First-principles data

NiRh2S4 (Fd-3m) by r2SCAN meta-GGA => shear modulus 45 GPa, E 117 GPa
Sr2ZnAl (No. 38) by r2SCAN meta-GGA => shear modulus 17 GPa, E 42 GPa
Ta2W5 (No. 139) by r2SCAN meta-GGA => shear modulus 130 GPa, E 339 GPa
NaAgGa6 (P4/mmm) by r2SCAN meta-GGA => shear modulus 12 GPa, E 33 GPa
CsBaNbS4 (P21/m) by r2SCAN meta-GGA => shear modulus 5 GPa, E 15 GPa
NaCuSn2 (No. 63) by r2SCAN meta-GGA => shear modulus 16 GPa, E 42 GPa
Sc3CrO6 (No. 148) by r2SCAN+U => shear modulus 87.1 GPa, E 227 GPa
KZnScTe3 (No. 63) by r2SCAN+rVV10 => shear modulus 15 GPa, E 38 GPa
Hg2Cd (No. 139) by r2SCAN meta-GGA => shear modulus 9 GPa, E 25 GPa
half-Heusler NbCoSn by r2SCAN meta-GGA => shear modulus 86 GPa, E 220 GPa
RbLaF4 (Pnma) by r2SCAN meta-GGA => shear modulus 26 GPa, E 67 GPa
Ba2ZrS4 (No. 139) by r2SCAN+rVV10 => shear modulus 32 GPa, E 82 GPa
α-FeSO4 (Cmcm) by r2SCAN+U => shear modulus 41 GPa, E 104 GPa
Hf3Ge (No. 86) by r2SCAN meta-GGA => shear modulus 69 GPa, E 175 GPa
V2O3 (vanadium sesquioxide) (No. 73) by r2SCAN+U => shear modulus 87 GPa, E 229 GPa; vs measured: V2O3 (α-Al2O3 type (trigonal), R-3c): shear modulus 81.2 GPa (single crystal, 298 K, Hill average, ultrasonic pulse)
Nb2O3 (C2/c) by r2SCAN meta-GGA => shear modulus 114 GPa, E 294 GPa
Ag2Ga2SeS3 (C2) by r2SCAN meta-GGA => shear modulus 19 GPa, E 52 GPa
Ac4Ir2I (No. 166) by r2SCAN+D4 => shear modulus 17 GPa, E 43 GPa
Ti2W2C3 (No. 12) by r2SCAN meta-GGA => shear modulus 166 GPa, E 411 GPa
LaPt (No. 63) by r2SCAN meta-GGA => shear modulus 22 GPa, E 61 GPa
La3MnFeS7 (P63) by r2SCAN meta-GGA => shear modulus 29 GPa, E 75 GPa
Cs2Mg2W3O12 (P213) by r2SCAN meta-GGA => shear modulus 30 GPa, E 74 GPa
KAu3Cd2 (No. 63) by r2SCAN meta-GGA => shear modulus 14 GPa, E 38 GPa
Bi2GeTe4 (R-3m) by r2SCAN+rVV10 => shear modulus 22 GPa, E 54 GPa